Calculated properties

PBEsol+DMFT run on ZnRhTe (F-43m), +2.4% biaxial strain in the (110) plane finished: largest persistent d-electron local moment in the paramagnet = 0.041 μ_B, instantaneous d-shell moment (maximum over sites) = 1.071 μ_B, quasi-particle mass in units of the bare band mass = 1.082
PBEsol+DMFT run on F3NiO (C2/m), -2.4% uniaxial deformation along [010] finished: largest persistent d-electron local moment in the paramagnet = 1.861 μ_B, instantaneous d-shell moment (maximum over sites) = 1.896 μ_B
PBEsol+DMFT run on IrPd3Ni (Cm) finished: largest persistent d-electron local moment in the paramagnet = 0.299 μ_B, instantaneous d-shell moment (maximum over sites) = 1.053 μ_B, quasi-particle mass in units of the bare band mass = 1.335
PBEsol+DMFT run on Al2C2CrZr3 (P3m1), lattice fixed to that of Ta3CrAl2C2 finished: largest persistent d-electron local moment in the paramagnet = 0.382 μ_B, instantaneous d-shell moment (maximum over sites) = 1.958 μ_B, quasi-particle mass in units of the bare band mass = 1.151
PBEsol+DMFT run on AsCaRh (P213), at 6 GPa finished: largest persistent d-electron local moment in the paramagnet = 0.025 μ_B, instantaneous d-shell moment (maximum over sites) = 1.088 μ_B, quasi-particle mass in units of the bare band mass = 1.051
PBEsol+DMFT run on CMn2 (Pnnm) finished: largest persistent d-electron local moment in the paramagnet = 0.994 μ_B, instantaneous d-shell moment (maximum over sites) = 2.189 μ_B, quasi-particle mass in units of the bare band mass = 2.237
PBEsol+DMFT run on AgFeO4 (I-4), -0.8% equibiaxial strain in (100) finished: largest persistent d-electron local moment in the paramagnet = 0.830 μ_B, instantaneous d-shell moment (maximum over sites) = 1.870 μ_B
PBEsol+DMFT run on O6PdPtSe2 (P-1), -1% uniaxial deformation along [001] finished: largest persistent d-electron local moment in the paramagnet = 0.011 μ_B, instantaneous d-shell moment (maximum over sites) = 0.800 μ_B
PBEsol+DMFT run on Co4FeZn5 (P4/mmm) finished: largest persistent d-electron local moment in the paramagnet = 2.030 μ_B, instantaneous d-shell moment (maximum over sites) = 2.420 μ_B
PBEsol+DMFT run on Al3CuNi3 (R3m) finished: largest persistent d-electron local moment in the paramagnet = 0.347 μ_B, instantaneous d-shell moment (maximum over sites) = 1.033 μ_B, quasi-particle mass in units of the bare band mass = 1.707
PBEsol+DMFT run on FeAsO4 (C2) finished: largest persistent d-electron local moment in the paramagnet = 4.676 μ_B, instantaneous d-shell moment (maximum over sites) = 4.706 μ_B
PBEsol+DMFT run on Au5Mn (Cmmm) finished: largest persistent d-electron local moment in the paramagnet = 3.952 μ_B, instantaneous d-shell moment (maximum over sites) = 4.024 μ_B
PBEsol+DMFT run on Fe4MnPt3 (Pm) finished: largest persistent d-electron local moment in the paramagnet = 2.436 μ_B, instantaneous d-shell moment (maximum over sites) = 3.001 μ_B
PBEsol+DMFT run on N2Ni3Y3Zn2 (R-3m) finished: largest persistent d-electron local moment in the paramagnet = 0.066 μ_B, instantaneous d-shell moment (maximum over sites) = 1.010 μ_B, quasi-particle mass in units of the bare band mass = 1.195
PBEsol+DMFT run on Al2Fe9Ga (C2/m), ordered Immm structure finished: largest persistent d-electron local moment in the paramagnet = 2.223 μ_B, instantaneous d-shell moment (maximum over sites) = 2.545 μ_B
PBEsol+DMFT run on Br5Li2Mn (Cm) finished: largest persistent d-electron local moment in the paramagnet = 4.142 μ_B, instantaneous d-shell moment (maximum over sites) = 4.234 μ_B
PBEsol+DMFT run on Bi2Ti6Zn (P-62m), lattice fixed to that of Zr6ZnBi2 finished: largest persistent d-electron local moment in the paramagnet = 0.366 μ_B, instantaneous d-shell moment (maximum over sites) = 1.774 μ_B, quasi-particle mass in units of the bare band mass = 1.425
PBEsol+DMFT run on FeB-type titanium monoboride finished: largest persistent d-electron local moment in the paramagnet = 0.120 μ_B, instantaneous d-shell moment (maximum over sites) = 1.575 μ_B, quasi-particle mass in units of the bare band mass = 1.144
PBEsol+DMFT run on CoPd2PtTe6 (R-3), at 2 GPa finished: largest persistent d-electron local moment in the paramagnet = 0.179 μ_B, instantaneous d-shell moment (maximum over sites) = 1.357 μ_B, quasi-particle mass in units of the bare band mass = 1.113
PBEsol+DMFT run on TaNbInB (P-3m1) finished: largest persistent d-electron local moment in the paramagnet = 0.000 μ_B, instantaneous d-shell moment (maximum over sites) = 1.705 μ_B, quasi-particle mass in units of the bare band mass = 1.040
PBEsol+DMFT run on FeGaPt2 (I4/mmm), -2% uniaxial deformation along [001] finished: largest persistent d-electron local moment in the paramagnet = 2.702 μ_B, instantaneous d-shell moment (maximum over sites) = 2.854 μ_B
PBEsol+DMFT run on CoFe5MnPt (Amm2) finished: largest persistent d-electron local moment in the paramagnet = 3.175 μ_B, instantaneous d-shell moment (maximum over sites) = 3.428 μ_B
PBEsol+DMFT run on Li3RhO4 (I4/mmm) finished: largest persistent d-electron local moment in the paramagnet = 0.615 μ_B, instantaneous d-shell moment (maximum over sites) = 1.573 μ_B, quasi-particle mass in units of the bare band mass = 1.381
PBEsol+DMFT run on K2HfRuO6 (Fm-3m) finished: largest persistent d-electron local moment in the paramagnet = 1.125 μ_B, instantaneous d-shell moment (maximum over sites) = 1.984 μ_B, quasi-particle mass in units of the bare band mass = 1.946
PBEsol+DMFT run on Ti3Al (Pm-3n) finished: largest persistent d-electron local moment in the paramagnet = 0.279 μ_B, instantaneous d-shell moment (maximum over sites) = 1.678 μ_B, quasi-particle mass in units of the bare band mass = 1.295
PBEsol+DMFT run on Al3Mn5 (I4/mcm) finished: largest persistent d-electron local moment in the paramagnet = 3.136 μ_B, instantaneous d-shell moment (maximum over sites) = 3.375 μ_B
PBEsol+DMFT run on NiSc3Zn2 (P-3m1) finished: largest persistent d-electron local moment in the paramagnet = 0.085 μ_B, instantaneous d-shell moment (maximum over sites) = 1.022 μ_B, quasi-particle mass in units of the bare band mass = 1.069
PBEsol+DMFT run on CrTi5ZrN7 (R3m) finished: largest persistent d-electron local moment in the paramagnet = 1.917 μ_B, instantaneous d-shell moment (maximum over sites) = 2.445 μ_B
PBEsol+DMFT run on Cu3FeHf4 (Pmmm) finished: largest persistent d-electron local moment in the paramagnet = 0.276 μ_B, instantaneous d-shell moment (maximum over sites) = 1.702 μ_B, quasi-particle mass in units of the bare band mass = 1.081
PBEsol+DMFT run on Ir2CoNiAl4 (P4mm) finished: largest persistent d-electron local moment in the paramagnet = 0.356 μ_B, instantaneous d-shell moment (maximum over sites) = 1.357 μ_B, quasi-particle mass in units of the bare band mass = 1.458
PBEsol+DMFT run on VO (vanadium monoxide) (R-3m), starting from the C2/m structure finished: largest persistent d-electron local moment in the paramagnet = 0.533 μ_B, instantaneous d-shell moment (maximum over sites) = 1.793 μ_B, quasi-particle mass in units of the bare band mass = 1.899
PBEsol+DMFT run on Co2CrGe (P4/mmm), -0.8% equibiaxial strain in (110) finished: largest persistent d-electron local moment in the paramagnet = 2.908 μ_B, instantaneous d-shell moment (maximum over sites) = 3.292 μ_B